Calculated properties

- La8Sn5P in I-4, neutral La vacancy (9-fold site), 28-atom cell: rev-vdW-DF2 density of states N(E) averaged over approximately EF ± 0.4 eV 0.713 states/eV per atom
- ordered Cd₀.₇₅Zn₀.₂₅Se in Pm: r²SCAN calculated maximum bandgap in the neighbourhood of the Fermi energy 1.169 eV, calculated energy gap between occupied and unoccupied states 1.169 eV
- In4PAsSb2 in P3m1, (11-20) surface, 11.0 Å film: HISS+SOC electron affinity χ 3.83 eV
- CsTiTeSe in Cc: r2SCAN+rVV10 maximum spin magnetic moment on a single atom 0.876 μ_B, ΔH_mix relative to CsTiTe₂ (C2/c) and CsTiSe₂ (C2/c) 4.437 meV/atom
- lithium niobite (LiNbO₂), Co at the Nb position (CoNb), 25% Co: PBEsol+DMFT maximum dynamically screened moment of a d shell in the paramagnetic state 2.792 μ_B, maximum equal-time d-shell moment 2.827 μ_B
- ordered Mg₀.₂₅Cd₀.₇₅Se₀.₇₅Te₀.₂₅ in P3m1, Br at the Se position (BrSe) (site 3 of 3), 1 in 12: GAM ΔE_sub 0.22 eV
- W₄Ti₃ in R-3m: EAM (force field) (remark: without LO-TO splitting) ω_max(Γ) 298 cm-1
- Sn₂Ni₄Sr, slab model of the (101) surface, about 8 Å thick, with Cu for the outermost Ni: r²SCAN work function 3.60 eV
- perovskite NiLaO₃ in R-3c, Pd at the Ni position (PdNi), 1 in 8: r2SCAN+rVV10 density of states N(E) averaged over approximately EF ± 0.4 eV 0.276 states/eV per atom
- ordered YTe₀.₅Se₀.₅ in P4mm, neutral Y vacancy (VY) (next to 4 Se and 2 Te), 32-atom cell, from the pure elements: r²SCAN formation energy 1.12 eV
- Au₃SrSi₂ in P-1: r2SCAN+SOC density of states N(E) averaged over approximately EF ± 0.4 eV 0.355 states/eV per atom
- ZnRu₂Y₃ in P4/mmm, (110) surface plane, 7.2 Å film: HSE06 work function 3.68 eV
- Rb₂FrBr₃ in P-3m1, (10-10) surface plane, 8.6 Å film: r2SCAN+SOC (remark: doubtful: it includes the strain energy of another functional's geometry) surface energy per unit area 0.29 J/m²
- V5Al2 in C2/m: PET-OMat-S (machine-learned potential) V/N 14.1 Å³/atom
- Sr2TaNb4CO8 in C2, far pair: HSE06 (remark: doubtful: it includes the strain energy of another functional's geometry) pairwise interaction energy ΔE_int (positive = repulsive) 0.416 eV
- Ge₂Si in P31m, neutral Si vacancy (VSi), 36-atom cell: r²SCAN mean outward displacement of first-shell atoms from the defect site -0.175 Å, maximum host-atom displacement Δr_max 0.214 Å